{"formula": "double perovskite La2MgGeO6", "case": "lead substituting for lanthanum, 1 out of 6", "xc": "DFT (PBEsol)", "lattice constant a [Å]": 5.513, "lattice constant c [Å]": 13.29, "mean distance from the doped site to its 3 nearest neighbours [Å]": 2.339, "change in volume per atom [%]": 0.263}